Calculated properties

At the LDA level, rutile-structured TiO$_{2}$ with Ti-site Hf substitution (1 in 8 f.u.) ((001)-oriented film under +2% biaxial strain, space group C2, axes of the ideal rutile cell with a ≤ b) (remark: not checked against measurements) shows an a-axis length of 4.678 angstrom, a lattice parameter b of 4.678 angstrom, a lattice constant c of 2.923 angstrom, a unit-cell volume per formula unit (V/Z) of 31.98 Å³ and a largest departure of a unit-cell angle from 90° of 0.4 degrees.
According to HSE06 (partly with r2SCAN force constants) + T-matrix and Boltzmann transport, a Zn interstitial (Zn$_{\mathrm{i}}$) in periclase (magnesium oxide) (charge state +2, free-carrier scattering neglected, defect concentration 1 × 10²⁰ cm⁻³, T = 300 K, RTA) (remark: the same calculation in r2SCAN missed its lab check on dopants that give free carriers; the defect's scattering is probably a little low) has a frequency up to which the spectral thermal conductivity integrates to 50% of κ$_{lat}$ of 6.3 THz and a phonon mean free path (MFP) at which cumulative κ reaches 50% of the total of 23 nm.
According to optB86b-vdW on r2SCAN geometries, Na on Mo's site in MoSi2 (I4/mmm) (remark: not checked against measurements; may not be converged with the cell's size) has a dissolution energy of Na with elemental bulk Na and Mo as reference states of 4.50 eV.
According to ωB97M-V//r2SCAN+rVV10, the reaction H* + H* → H2(g) (recombinative desorption) at two bonded surface atoms (Ga-H and N-H) on otherwise bare In$_{0.25}$Ga$_{0.75}$N(10$\bar{1}$0) (surface cell area 1.39 nm²) (remark: not checked against measurements; one random arrangement of the alloy) has an energy of reaction to the separated products of 1.96 eV, a ΔE(ads. products), pre-desorption reaction energy of 1.80 eV and a desorption energy of the gaseous product of 0.16 eV.
At the r2SCAN-D4/SMD//B3LYP-D4 level, the breaking of the Si-N bond by HF$_{2}$⁻(aq) in SiN_x modeled as the cluster SiF$_{3}$-N(SiH$_{3}$)$_{2}$ (explicit solvation by 3 further H2O, 1 mol dm⁻³ etchant, by an associative mechanism) (remark: this method missed its lab check) shows a relative Gibbs energy of the pre-reactive complex (25 °C, separated reactants as zero) of 25.4 kJ mol⁻¹, a free energy of intermediate 1 (adduct) at 25 °C with respect to the separated reactants of -24.1 kJ mol⁻¹, a relative Gibbs energy of TS2 (Si-F formation and H transfer, 25 °C, separated reactants = 0) of -2.1 kJ mol⁻¹, a Gibbs free energy of the second intermediate (adduct) relative to the separated reactants at 25 °C of -19.4 kJ mol⁻¹, a relative free energy of TS3 (2 H transfers, 25 °C, isolated reactants = 0) of -17.9 kJ mol⁻¹ and a free energy of adduct intermediate IM3 with respect to the isolated reactants at 25 °C of -68.0 kJ mol⁻¹.
According to PBE0-D3(BJ)//ωB97X-D3(BJ), the gas-phase ion-pair formation e⁻ + SnCl2(PMe3) → SnCl2⁻ + PMe3⁺ + e⁻ (remark: not checked against measurements) has a thermodynamic threshold energy at 0 K of 7.18 eV.
At the r2SCAN+rVV10 level, polar Pca2₁ Hf$_{0.5}$Zr$_{0.5}$O$_{2}$ containing Be on 3.12% of cation sites together with compensating O-site vacancies on 1.56% of O sites ((111)-oriented film, ε = -2% (biaxial), one Zr$_{16}$Hf$_{15}$BeO$_{63}$ special quasirandom structure, monodomain, x1 along the long cell axis, x3 along P referenced to fluorite) (remark: not checked against measurements) shows an elastic constant C$_{44}$ of 91 GPa, an elastic constant C$_{55}$ of 92 GPa and an elastic constant C$_{66}$ of 126 GPa.
According to r2SCAN+rVV10, the band of the bend of OH bonded to three In (the lower in wavenumber of 2 such; 3 modes per cell) on (111)-oriented bixbyite In$_{2}$O$_{3}$ with a hydroxylated surface (bridging OH: 3.4 nm⁻²) (1.8 nm² supercell) (remark: such values missed their lab check in r2SCAN+rVV10) has an intensity-weighted band center in the harmonic approximation of 581 cm⁻¹ and a harmonic wavenumber ν̃ of the deuterated analogue (D instead of H) of 433 cm⁻¹.
According to rev-vdW-DF2, AlCp adsorbed on Al/Ir-terminated IrAl(110) (remark: this method missed its lab check on binding energies) has a harmonic Gibbs free energy of adsorption at 10 Pa and 200 °C of -2.08 eV, a harmonic Gibbs free energy of adsorption at 10 Pa and 300 °C of -1.84 eV and a harmonic Gibbs free energy of adsorption at 10 Pa and 400 °C of -1.59 eV.
At the PBEsol on HSE06 geometries level, a Hf vacancy defect (Vac$_{\mathrm{Hf}}$) in ferroelectric orthorhombic hafnium oxide (charge -1, spin 1/2, about C1 symmetry, nucleus: Hf with 7 O at 2.08 to 2.29 Å, 2.97 Å from the atom with the most spin) (remark: the state is in doubt; the electron may be partly the host's own) shows an atomic spin population (Voronoi partitioning) of 0.010 electrons.
At the r2SCAN+rVV10 level, CH$_{3}$-for-N substitution in a suspended h-BN monolayer (remark: the same atoms are lower as another defect; the conduction band edge is a weakly bound state; such values missed their lab check) shows a transition level (0/2+) below E$_{c}$ of 6.50 eV and a transition level (2-/0) below E$_{c}$ of -0.10 eV.
At the PBE0-D3(BJ)//ωB97X-D3(BJ) level, the gas-phase dissociative electron attachment e⁻ + Ti(MeCp)Br3 → TiBr3 + MeCp⁻ (remark: not checked against measurements) shows a thermodynamic threshold energy at 0 K of 1.62 eV.
At the HSE06 on r2SCAN+rVV10 geometries level, 2L InSe in the parallel AbbA BccB structure (at 8 GPa vertical pressure, sites listed from the bottom up, capitals for anions) (remark: not checked against measurements) shows a VBM relative to the vacuum level above (at 0.19 of the way from Γ to K) of -5.770 eV, a layer-resolved VBM weight (layer 1, numbered bottom to top) of 52 %, a layer-resolved VBM weight (layer 2, numbered bottom to top) of 48 %, a conduction band minimum at Γ relative to the top vacuum level of -4.238 eV, a contribution of layer 1 from the bottom to the conduction band minimum of 43 % and a contribution of layer 2 from the bottom to the conduction band minimum of 57 %.
At the r²SCAN level, an In atom (bonded to 6 O; 3.19 Å from the defect) at interstitial H (charge +1; as a hydroxyl; nearest metals In at 2.3 Å, In at 2.5 Å, In at 2.6 Å, Ga at 2.6 Å and In at 3.2 Å) in amorphous In-Ga-Zn oxide (In:Ga:Zn = 5:1:3) (remark: not checked against measurements; a learned potential made the glass; without the cell's charged background, about 0.2 eV higher per unit of positive charge; with the core hole its sign may differ) shows an initial-state chemical shift of the In 1s binding energy from its mean in the defect-free film of -0.31 eV and an initial-state In 1s core-level shift (CLS) from the same atom's binding energy in the pristine structure of 0.15 eV.
According to HSE06//r2SCAN+rVV10, α-cristobalite SiO2(101) with 4.9 Si-H per nm² (remark: a thin slab's edges, which may be those of its other face) has a valence band maximum relative to vacuum of -8.93 eV.
At the r²SCAN level, tantalum nitride (TaN) (P$\bar{6}$m2) (WC-type, [0001] tension under a constant hydrostatic pressure of 4 GPa, other stress components relaxed, stress and strain relative to the hydrostatic state) (remark: past the first instability in r2SCAN) shows a volumetric strain at a tensile strain of 32.5% of 26.8 %, a volumetric strain at a tensile strain of 35% of 29.1 % and a volumetric strain at a tensile strain of 37.5% of 30.9 %.
At the optB88-vdW//rev-vdW-DF2 level, CH2OH adsorbed on Mo(110) precovered with 10.7 F per nm² (1.12 nm² cell) (remark: the same calculation in rev-vdW-DF2 missed its lab check on clean surfaces; the layer rearranges into a higher form than its reference, and a lower one may exist; the layer has a lower arrangement that the search missed) shows a formation energy taking CH$_{4}$(g), H$_{2}$O(g) and H$_{2}$(g) as reference states of 0.68 eV and an adsorption energy relative to that on the clean surface (positive = destabilized) of 0.20 eV.
At the r2SCAN-D4//ωB97X-D3(BJ) level, the gas-phase ion-pair formation e⁻ + c-C4H7F → C4H6F⁺ (SMILES F[C]1CCC1) + H⁻ + e⁻ (parent molecule: fluorocyclobutane) (remark: not checked against measurements) shows a thermodynamic threshold energy at 0 K of 10.38 eV.
According to ωB97X-D3(BJ), the reactant complex of the gas-phase reaction Ru(dmbd)(CO)2 + Si(NH2)4 → RuH(NHSi(NH2)3)(dmbd)(CO)2 (singlet; second reactant: a molecular model of an amino group; surface modeled: silicon nitride; dmbd: 2,3-dimethylbutadiene) has a r(H–N) of the scissile bond of 1.01 angstrom, a bond order (Mayer) of the H–N bond broken on going from reactants to products of 0.92, a d(Ru–H) for the bond formed by the reaction of 2.71 angstrom, a Ru-H Mayer bond order (bond formed by the reaction) of 0.04, a d(Ru–N) for the bond formed by the reaction of 2.25 angstrom and a Ru-N Mayer bond order (bond formed by the reaction) of 0.38.
At the HSE06 level, LaMg$_{2}$Ni (Cmcm) (relaxed using the r2SCAN functional, a the shortest axis and b the longest) shows an areal ballistic conductance for transport normal to the (111) plane of 0.441 ×10¹⁵ S/m².
According to ωB97M-V//ωB97X-D3(BJ), gaseous MoCp(CO)2⁺ (cation of: dicarbonyl(cyclopentadienyl)molybdenum) (remark: a ground state's spin is unsure) has a 2S+1 (ground state) of 3.
At the r²SCAN level, interstitial O in amorphous In-Ga-Zn oxide (In:Ga:Zn = 3:1:1) (at a site where it rests at charge 0 as a peroxide ion, with O bonded to Ga at 1.97 Å, In at 2.19 Å, and O bonded to Zn at 2.01 Å, In at 2.20 Å) (remark: a learned potential made the glass; not checked against measurements, and a related check on crystals missed; one site in one model) shows a transition level (2-/0) above E$_{v}$ of 0.62 eV.
According to rev-vdW-DF2 with HSE06 band edges, Al substituting for Li (Al$_{\mathrm{Li}}$) in LiNbO3-type lithium tantalate (using elemental reference phases for the atomic chemical potentials) (remark: not checked against measurements) has a defect formation energy E^f for a mid-gap Fermi level of -2.61 eV and a favoured charge state with the Fermi energy at the middle of the band gap of 2 e.
At the r2SCAN+rVV10 level, MoCl$_{5}$ on the bare NiAl(110) surface (undissociated, 1.08 molecules/nm²) shows a net Bader charge of the adsorbate of -1.92 e, a work function change upon adsorption of 1.19 eV and an adsorbate magnetic moment, Hirshfeld spin analysis, magnitude of 2.52 μ_B.
At the HISS level, a single N-for-O substitution in an amorphous oxide with cation composition In:Ga:Zn = 10:1:1 (O position with an original first shell of Ga at 1.83 Å, Zn at 1.94 Å and In at 2.13 Å, E$_{C}$ − E$_{F}$ = 0, w.r.t. ½N$_{2}$ and ½O$_{2}$) (remark: a learned potential made the glass; not checked against measurements, and a related check on crystals missed; one site in one model; may include the glass's own relaxation) shows a defect formation energy, q = +1 of 5.77 eV and a defect formation energy, q = -1 of 4.50 eV.
According to DD-r2SCAN, a substitutional S atom adjacent to a vacancy (S$_{\mathrm{Si}}$–Vac$_{\mathrm{Si}}$) in diamond cubic silicon (N↑ − N↓ equivalent to 1 μB at q = +1 and 0 μB at q = 0) (remark: the spin is unsure; a lower electronic state was found; other motions may carry the capture; the carrier moves to other atoms on the way, and a lower barrier may exist; such barriers missed their lab check, and real ones can be far lower) has a Marcus barrier for hole capture in charge state 0 of 0.09 eV.
According to HSE06 on r2SCAN geometries, an O atom (bonded to 1 In and 2 Ga; 3.08 Å from the defect) at interstitial H (charge +1; as a hydroxyl; nearest metals Zn at 2.5 Å, Ga at 2.5 Å, Zn at 2.5 Å, Ga at 2.7 Å and Zn at 3.0 Å) in a-InGaZnO$_{4}$ at a low density of 5.53 g/cm³ (remark: such values missed their lab check; a learned potential made the glass) has a ¹⁷O C_Q of 5.71 MHz.
At the RPBE//rev-vdW-DF2 level, the reaction AlH2(acac)* → AlH2* + acac* on Ru(0001) (acac: acetylacetonate) shows a reaction barrier measured from the adsorbed reactant of 2.72 eV and an energy of the activated complex relative to the reactant in the gas phase of 0.55 eV.
At the rev-vdW-DF2 level, SiHCH$_{3}$* on W(110) (remark: some starts fell apart, so it may be short-lived) shows a net Bader charge of the adsorbate of -0.33 e, a ΔΦ upon adsorption (1 adsorbate per 1.14 nm²) of -0.42 eV and a highest unscaled harmonic adsorbate frequency ω$_{max}$ of 3039 cm⁻¹.
At the r2SCAN+rVV10 level, SiMe3(NHSiMe3) adsorbed on Ge(100)-(2×1), with one Cl on each dimer atom (undissociated, 0.78 molecules/nm²) shows a minimum non-bonding separation of adsorbate N from surface Cl of 3.27 angstrom.
At the B2GP-PLYP-D3(BJ)//ωB97X-D3(BJ) level, gaseous Al(CF3) (name: (trifluoromethyl)aluminium) (remark: not checked against measurements) shows a VEA of 0.53 eV, an adiabatic electron affinity EA_ad of 0.61 eV and an anion vertical detachment energy of 0.66 eV.
At the RPBE//r2SCAN+rVV10 level, an inhibitor layer of pentanenitrile (bound by BuCN → C5H8N* + ½ H2) on bare Cu(111) slab (1.48 nm² surface unit cell) (remark: r2SCAN+rVV10 missed its lab check on layers' densities and losses; this layer may not form) shows a reaction energy per added molecule from 4 to 4.7 per nm² of 1.08 eV and a reaction energy per added molecule from 4.7 to 5.4 per nm² of 2.22 eV.